Simulation summary

formula  symmetry  theory  plasma energy ħω_p [eV]  root-mean-square Fermi velocity [×10⁵ m/s]  ρ·λ [×10⁻¹⁶ Ω m²]  smallest principal plasma frequency [eV]  largest intraband plasma frequency [eV]  ρλ along the most favorable axis [×10⁻¹⁶ Ω m²]
monoclinic Cu2AgZn8  C2/m  r2SCAN  8.34  13.7  10.1  7.65  8.69  9.32
Ag5Au6Sn  Immm  r2SCAN  6.84  10.8  11.7  6.72  6.95  11.0
Pd2Cu5Au2  C2/m  r2SCAN  6.53  8.68  10.4  6.29  6.66  9.30
Y2Zn2Ga  Cmmm  r2SCAN  4.47  4.72  12.4  3.46  4.99  9.72
Y3MgFe8  R3m  r2SCAN  2.89  2.86  22.6  2.85  2.96  18.5
tetragonal BaRhGa  P4/nmm  r2SCAN+rVV10  1.00  2.46  130  0.81  1.09  113
hexagonal Ta2ZnAl3  P63/mmc  r2SCAN  3.81  5.50  19.5  3.56  4.26  16.8
triclinic In7SnBi2  P-1  r2SCAN+rVV10  6.49  9.97  12.5  5.77  7.06  10.7